trigonal Fr₂KI₃ (P-3m1, trigonal), P-3m1 ordering, 17% unlike pairs by DFT-PBEsol -> energy measured from that of the P-3m1 ordering with an unlike-pair fraction of 33% 0.039 meV atom⁻¹
trigonal Zr₂Nb₂CN (P3m1, trigonal) by DFT (r2SCAN) -> calculated density 7.179 g/cm3, mean NN distance 2.226 Å, lattice parameter a 3.199 Å, c 10.29 Å, mean bond length between the Zr site and its 3 nearest neighbours 2.288 Å
Cu3AsS2Se2 (Fmm2) by DFT (r2SCAN) -> cell volume per atom 19.7 Å³/atom
orthorhombic Ta₃Nb₂W₃ (Immm, orthorhombic) by DFT-PBEsol -> enthalpy of formation -0.08 eV per atom
ZrTi6C2N5 (Cm), -2% uniaxial strain along [010] by DFT (LDA) -> calculated band gap Eg 0.00 eV
Ca2HfO4 (I4/mmm), at 15 GPa by DFT (r2SCAN) -> elastic stiffness c33 361.7 GPa, elastic stiffness c44 67.15 GPa, Poisson's ratio (Voigt–Reuss–Hill average) 0.302, speed of sound (longitudinal, polycrystalline) 7.441 km/s, S-wave velocity of the polycrystalline material 3.962 km/s, Debye temperature from elastic constants 561.9 K
hexagonal LuZnGe (P6₃/mmc, hexagonal) by SevenNet-l3i5 (machine-learned potential) -> lowest q = 0 optical phonon frequency ν_opt (minus sign if imaginary) -82.40 1/cm
tetragonal FeCo₅Ge₂ (I4/mmm, tetragonal) by DFT-PBEsol -> enthalpy of formation -0.05 eV per atom